Sn2Al3RhTi3 (P-62m, No. 189) by PET-OMat-S (machine-learned potential) (remark: without LO-TO splitting) -> top zone-centre optical mode 358 cm^-1